Within r2SCAN meta-GGA, an H atom (neighbours Zn at 1.77 Å (which has 3 O), In at 1.91 Å (4 O); nearest O at 2.80 and 2.83 Å) at an O vacancy holding one H (charge -1; as H on metal; the missing O was bonded to 1 In and 3 Zn; nearest metals Zn at 1.7 Å, In at 2.0 Å, Zn at 2.3 Å, Zn at 3.1 Å and Zn at 3.2 Å) in low-density amorphous InGaZnO₄ (4.75 g/cm³) (remark: such values missed their lab check, which had only other elements; a learned potential made the glass; it may ionize in a larger cell; metals trap two of the electrons, and in HSE06 such forms are almost never as stable as charge +1) is found to have a ²H quadrupole coupling constant C_Q of 0.045 MHz and an asymmetry parameter of the nuclear quadrupole interaction of 0.54.